Calculations on the band of the Hf-O stretch of OH bonded to Hf (one mode per cell) at the reacting site before the step O-H* + Si(nPr)Cl3 → O-Si(nPr)Cl2* + HCl on hydroxyl-terminated monoclinic HfO₂(1̄11) with 2.3 terminal and 2.3 bridged OH per nm² (A_cell = 1.3 nm²) with DFT-PBEsol (remark: not checked against measurements; less sure, as it couples to atoms that were held; rough, from few k-points) yield an IR intensity per cell summed over both in-plane directions of 26 km/mol.